Computed values

We ran hybrid DFT (HSE06) on the (010) surface of alpha-Bi2O3 [P21/c] (ending in O over Bi, from the bulk band edges) and found that its ionization potential is 5.67 eV.

We ran DFT (r2SCAN) on Tutton salt Tl2Zn(SO4)2·6H2O (100) (O termination above O and TlH, from the bulk band edges) and found that its ionization potential is 7.04 eV.

When Cs3TbF6 (110) [No. 225] (2 F termination above Cs3TbF2, from the bulk band edges) is calculated with hybrid DFT (HSE06) (remark: 4f levels left out), the ionization potential is 8.29 eV.

We ran DFT (r2SCAN) on M'-type ytterbium tantalate (11-1) (O termination above 2 O, from the bulk band edges) and found that its ionization potential is 7.28 eV.

We ran hybrid DFT (HSE06) on Sr3MoO6 (001) [No. 14] (O termination above 2 Sr, from the bulk band edges) and found that its ionization potential is 5.41 eV.

We ran r²SCAN+U on the (001) surface plane of SrCo(AsO4)(OH) [No. 19] (CoH termination above 3 O, from the bulk band edges) and found that its ionization potential is 5.41 eV.

We ran DFT (r2SCAN) on ZnGaON (110) [No. 29] (GaN termination above ZnO, from the bulk band edges) and found that its ionization potential is 6.12 eV.

We ran hybrid DFT (HSE06) on Cu2GaAlSe2S2 (110) [No. 5] (Cu termination above S, Cu, Se and Ga, from the bulk band edges) and found that its ionization potential is 5.91 eV.

We ran DFT (r2SCAN) on Ag3SbO4 (110) [No. 91] (AgO termination above SbO2, from the bulk band edges) and found that its ionization potential is 5.61 eV.

When Sr3Ti2O5F4 (101) [No. 139] (half a plane of Sr termination above O, from the bulk band edges) is calculated with hybrid DFT (HSE06), the ionization potential is 5.31 eV.

We ran r²SCAN+rVV10 on Ag3InGa2Se6 (103) [No. 82] (3 Ag termination above 2 Se, from the bulk band edges) and found that its ionization potential is 5.53 eV.

When RbCd(CO3)F (10-10) [No. 187] (Rb termination above 2 O, from the bulk band edges) is calculated with hybrid DFT (HSE06), the ionization potential is 4.70 eV.